DFT results

## cubic Ge (space group Fd-3m), Te replacing Ge at a full screw dislocation, Burgers vector 1/2⟨110⟩, line along ⟨110⟩, core structure: glide set, reconstructed with a double period, one defect per 16.1 Å of line
dielectric-dependent r2SCAN hybrid on r2SCAN geometries results
remark: the same calculation in r2SCAN missed its lab check in Si; the clean core has a lower form, which was corrected for; an electronic state is unsure
E_bind to the dislocation, positive when bound, EF at 48% of Eg from the valence band maximum, q_core = 0 and q_bulk = +2: 1.08 eV

## cubic InP (space group F-43m), substitutional C on the P site at the In-core 30° Shockley partial, Burgers vector 1/6⟨112⟩, line along ⟨110⟩, glide plane (111), core structure: glide set, with its core atoms paired along the line, one defect per 16.7 Å of line
r²SCAN results
remark: this method missed its lab check in Si; includes the potential of a charged line, which depends on the cell
segregation energy to the dislocation with EF at VBM + 0.56 eV, sign chosen so that positive means attraction: 0.70 eV
segregation energy to the dislocation with EF at VBM + 1.01 eV, sign chosen so that positive means attraction: 0.04 eV

## SiC (space group P63mc), interstitial Ni at the Si core of the basal 90° Shockley partial, 4H polytype, Burgers vector 1/3⟨1-100⟩, line along ⟨11-20⟩, glide plane (0001), core structure: glide set, with the single-period reconstruction, one defect per 12.3 Å of line
HSE06 on r2SCAN geometries results
remark: the same calculation in r2SCAN missed its lab check in Si; the clean core has a lower form, which was corrected for
segregation energy to the dislocation with EF at VBM + 0.76 eV, sign chosen so that positive means attraction: 2.53 eV
segregation energy to the dislocation with EF at VBM + 2.61 eV, sign chosen so that positive means attraction: 1.96 eV

## cubic BAs (space group F-43m), O interstitial at the As-core 30° Shockley partial dislocation, Burgers vector 1/6⟨112⟩, line along ⟨110⟩, glide plane (111), core structure: glide set, with its core atoms paired along the line, one defect per 13.5 Å of line
dielectric-dependent r2SCAN hybrid on r2SCAN geometries results
remark: the same calculation in r2SCAN missed its lab check in Si
Eb to the dislocation (q = 0, Eb > 0 attractive): 1.80 eV